Calculated properties

formula & method & remark & insulator density [g/cm3] & insulator's high-frequency relative permittivity ε_∞ \\
\hline
a-Ti₀.₉Si₀.₁O₂/4H-SiC gate stack & r2SCAN & a learned potential made the glass & 2.977 & 4.015 \\
a-Al₀.₉La₀.₁O₁.₅/InGaAs₂ gate stack & r2SCAN & a learned potential made the glass; this method failed its lab check & 3.393 & 2.827 \\
a-Al₀.₉Nd₀.₁O₁.₀₉N₀.₂₇/SiGe gate stack & r2SCAN & a learned potential made the glass; this method failed its lab check & 3.512 & 3.167 \\
a-Sc₀.₉Lu₀.₁O₁.₅/gallium nitride gate stack & r2SCAN & a learned potential made the glass & 4.330 & 4.154 \\
a-Sc₀.₉Mg₀.₁O₁.₂₄N₀.₁₄/gallium phosphide gate stack & r2SCAN & a learned potential made the glass; this method failed its lab check & 3.594 & 4.354 \\
a-TiO₂/monolayer molybdenum disulfide gate stack & r2SCAN & a learned potential made the glass; this method failed its lab check & 3.211 & 4.547 \\
a-AlO₁.₂₉N₀.₁₄/indium phosphide gate stack & r2SCAN & a learned potential made the glass; this method failed its lab check & 3.122 & 2.936 \\
a-Sr₀.₇Hf₀.₃O₁.₃/gallium nitride gate stack & r2SCAN & a learned potential made the glass & 5.565 & 3.302 \\
a-Sr₀.₉Hf₀.₁O₁.₁/monolayer tungsten disulfide gate stack & r2SCAN & a learned potential made the glass; this method failed its lab check & 4.689 & 3.300 \\
a-Ti₀.₉Sn₀.₁O₂/gallium nitride gate stack & r2SCAN & a learned potential made the glass & 3.567 & 4.517 \\
a-Al₀.₉P₀.₁O₁.₆/4H-SiC gate stack & r2SCAN & a learned potential made the glass & 2.654 & 2.449 \\
a-Al₀.₈Zr₀.₂O₁.₆/gallium nitride gate stack & r2SCAN & a learned potential made the glass & 3.479 & 3.009 \\
amorphous Ti1O1.71N0.19 on InGaP2 & r2SCAN & a learned potential made the glass; this method failed its lab check & 3.338 & 4.990 \\
a-Ti₀.₈Ga₀.₂O₁.₆₃N₀.₁₈/4H-SiC gate stack & r2SCAN & a learned potential made the glass & 3.681 & 4.851 \\
amorphous Ti1O1.45N0.36 on monolayer MoSe2 & r2SCAN & a learned potential made the glass; this method failed its lab check & 3.529 & 5.671 \\
a-Ti₀.₇Ta₀.₃O₂.₁₅/gallium nitride gate stack & r2SCAN & a learned potential made the glass & 4.499 & 4.361 \\
a-Ba₀.₉Hf₀.₁O₁.₁/InAlAs₂ gate stack & r2SCAN & a learned potential made the glass; this method failed its lab check & 5.414 & 3.586 \\
amorphous Al1O0.33N0.78 on monolayer WS2 & r2SCAN & a learned potential made the glass; this method failed its lab check & 3.034 & 3.930 \\
a-TiO₂/Ga₂AsSb gate stack & r2SCAN & a learned potential made the glass; this method failed its lab check & 3.211 & 4.547 \\